First-principles data

HfV6P4 (#187) / DFT (PBEsol) / atomic volume: 13.2 A^3/atom